- perovskite BaTiO3 supercell of 8 formula units with 2 Ba replaced by Nd and another 1 Ba removed, stress-free P4mm cell, most stable atomic arrangement found: r²SCAN+rVV10 (remark: not checked against measurements) effective number of neighbours coordinating neodymium 10.4, largest neodymium shift from the ideal position 0.26 Å, mean distance between titanium and its coordinating neighbours 1.955 Å, minimum first-shell bond length R_min of Ti 1.833 Å, effective number of neighbours coordinating titanium 5.6, largest titanium shift from the ideal position 0.18 Å
- polar orthorhombic (Pca21) ZrO2 with Nd on 6.25% of the cation sites and compensating vacancies on 1.56% of the O sites, clamped to the polar phase's (001) plane at +2% biaxial strain, in its own lowest orientation, one quasi-random Zr30Nd2O63 cell: r²SCAN+rVV10 effective number of nearest neighbors of Nd 6.5, average bond length lav of Nd 2.362 Å, effective number of nearest neighbors of Zr 6.5, average bond length lav of Zr 2.149 Å, effective number of nearest neighbors of O 3.3, average bond length lav of O 2.155 Å